First-principles data

Compound  Space group  Case  Method  Remark  Formation energy [eV]
SnMnCa₂Se₄  P2/m  neutral calcium vacancy (V_{Ca}) (site 2 of 2), 32-atom supercell, referenced to the pure elements  PET-OMat-S (machine-learned potential)  -  3.62
Hg8STe7  Fmm2  neutral O interstitial, 32-atom cell, from the pure elements  r2SCAN+D4  doubtful: it includes the strain energy of another functional's geometry  -0.41
Bi₃Ba₇O₂  I4/mmm  neutral nitrogen interstitial (Nᵢ), 24-atom supercell, referenced to the pure elements  HSE06 hybrid DFT  doubtful: it includes the strain energy of another functional's geometry  0.24
KCsSeF₆  P312  neutral selenium interstitial (Seᵢ), 27-atom supercell, referenced to the pure elements  HSE06 hybrid DFT  doubtful: it includes the strain energy of another functional's geometry  2.78
Co₁₃V₃  Amm2  neutral cobalt vacancy (Vac_{Co}) (site 7 of 7), 32-atom simulation cell, V-rich chemical potentials  WC  doubtful: it includes the strain energy of another functional's geometry  2.05
SnAg₄Ba₂Ge₃  P4̄m2  neutral barium vacancy (V_{Ba}), 30-atom supercell, referenced to the pure elements  HSE06 hybrid DFT  doubtful: it includes the strain energy of another functional's geometry  3.85
GeTe  -  neutral Ge-on-Te antisite in a sheet, 32-atom cell, Te-rich  r2SCAN meta-GGA  -  1.55
Mo3S5Se  P3m1  neutral Mo-on-S antisite (site 3 of 5), 36-atom cell, from the pure elements  HSE06 hybrid DFT  doubtful: it includes the strain energy of another functional's geometry  4.95
In₉Ag₃Ni₂Pd  P3m1  neutral indium vacancy (V_{In}) (next to 3 Ag, 6 In, 1 Ni and 1 Pd), 45-atom supercell, referenced to the pure elements  r2SCAN+rVV10  -  1.17
Al₆BP₇  R3m  neutral aluminum vacancy (V_{Al}) (site 5 of 6), 56-atom supercell, referenced to the pure elements  MACE-MPA-0+D3(BJ) (machine-learned potential)  -  3.28
NbW5Mo2  I4/mmm  neutral Nb-on-Mo antisite, 32-atom cell, from the pure elements  SG4  doubtful: it includes the strain energy of another functional's geometry  -0.24
InZn₂Mg₅  Fmmm  neutral oxygen interstitial (Oᵢ), 32-atom supercell, referenced to the pure elements  MACE-MPA-0 (machine-learned potential)  -  -4.37
Y₂TeS  P6₃/mmc  neutral sulfur vacancy (V_{S}), 32-atom supercell, referenced to the pure elements  r2SCAN meta-GGA  -  5.24
Ga₂In₂P₃As  R3m  neutral hydrogen interstitial (Hᵢ), 48-atom supercell, referenced to the pure elements  BLYP  doubtful: it includes the strain energy of another functional's geometry  1.64
PdPtTi  Pnma  neutral titanium-on-palladium antisite defect (Ti_{Pd}), 24-atom supercell, referenced to the pure elements  HSE06 hybrid DFT  doubtful: it includes the strain energy of another functional's geometry  0.53
V3Ni4Si4  Immm  neutral V vacancy (6-fold site), 33-atom cell, from the pure elements  DFT (PBEsol)  -  1.46